DFT results

Compound  Space group  Method  Density of states N(E) averaged over approximately EF ± 0.2 eV [states/eV per atom]
Al3HfC2N2  #12  HSE06  0.184